First-principles data

We ran r2SCAN on MgGaAlO$_{4}$ in P4$_{1}$22 and found that its formation energy is -2.81 eV per atom.
We ran r2SCAN on MgCdS2 in I-42d and found that its formation energy is -1.23 eV per atom.
When Cd$_{2}$GeSiP$_{4}$ in I$\bar{4}$ is calculated with r2SCAN, the formation energy is -0.23 eV per atom.
We ran r²SCAN+rVV10 on KMgP in P4/nmm and found that its formation energy is -0.82 eV per atom.
We ran r2SCAN on ordered Ta$_{2.5}$Nb$_{0.5}$Re$_{2}$ in P4/mmm and found that its formation energy is -0.43 eV per atom.
We ran r2SCAN on Cd$_{4}$Sn$_{3}$ in R$\bar{3}$m and found that its formation energy is 0.13 eV per atom.
When Ba$_{2}$CrOsO$_{6}$ in Fm$\bar{3}$m is calculated with r2SCAN, the formation energy is -2.39 eV per atom.
When NaYB8 in Cmmm is calculated with r2SCAN, the formation energy is -0.36 eV per atom.
We ran r2SCAN on Be$_{2}$SnGeP$_{4}$ in Pmn2$_{1}$ and found that its formation energy is -0.30 eV per atom.
When Zn3Al(Br3)(OH)8 in P-1 is calculated with r²SCAN+rVV10, the formation energy is -1.39 eV per atom.
When Au3Sn in Pm-3m is calculated with r²SCAN+rVV10, the formation energy is 0.03 eV per atom.
We ran r²SCAN+rVV10 on TlTaW$_{2}$Se$_{6}$ in P$\bar{6}$2m and found that its formation energy is -0.67 eV per atom.
When MgZnMnTi$_{3}$O$_{8}$ in R3m is calculated with r2SCAN, the formation energy is -2.81 eV per atom.
When K3TlF6 in P21/c is calculated with r²SCAN+rVV10, the formation energy is -2.70 eV per atom.
When HfTi2Nb4Mo in R3m is calculated with r2SCAN, the formation energy is 0.00 eV per atom.
When Na$_{5}$Nd$_{4}$Si$_{4}$O$_{16}$F in I$\bar{4}$ is calculated with r2SCAN, the formation energy is -3.14 eV per atom.